a mean-field microkinetic model on r2SCAN+rVV10//rev-vdW-DF2 (worse than guessing on published processes) gives thermal ALD Ni on Ni(111), pulse sequence Ni(CH2CHCH2)2 → O2 → NH3 (doses: 10 Pa for 2 s then 100 Pa for 10 s then 100 Pa for 10 s, with 5 s purges) (remark: this model missed its lab check; the model has no sink for the precursor's carbon, so any that stays limits growth; saturation is unsure, as dense layers rebuild the surface; self-limited growth, with solid NiO favoured) a net growth per cycle of nickel at a deposition temperature of 200 °C of 2.1 atoms/nm².
a mean-field microkinetic model on RPBE//rev-vdW-DF2 (worse than guessing on published processes) predicts that thermal ALD of NiSi on Ni/Si-terminated NiSi(010) (axes b < a < c) from NiCl2, then SiH2Cl2 (doses: 10 Pa for 2 s then 100 Pa for 10 s, with 5 s purges) (remark: this model missed its lab check; growth may be false or begin too cold, as the functionals may put it too far downhill; growth from the precursor alone may be false; some by-products' volatility is assumed; saturation is unsure, as dense layers rebuild the surface; self-limited growth; the amount may depend on the film's assumed reach; the deposit may be partly another silicide or the metal) has a net growth per cycle of nickel at a deposition temperature of 400 °C of 12 atoms/nm² and a net growth per cycle of silicon at a deposition temperature of 400 °C of 10 atoms/nm².
a mean-field microkinetic model on rev-vdW-DF2 (worse than guessing on published processes) gives thermal ALD of Ni2Si on Ni-terminated δ-Ni2Si(100) (axes b < a < c) from Ni(iPr-dad)2, then SiHCl3, then H2 (doses: 10 Pa for 2 s then 100 Pa for 10 s then 100 Pa for 10 s, with 5 s purges, iPr-dad: 1,4-diisopropyl-1,4-diazabutadiene) (remark: this model missed its lab check; growth from the precursor alone may be false; the model has no sink for the precursor's carbon, so any that stays limits growth; some by-products' volatility is assumed; no growth of Ni2Si, with solid Si3N4 favoured; that may be false, as this functional puts deposition too far uphill) a net growth per cycle of nickel at a deposition temperature of 100 °C of 0.011 atoms/nm².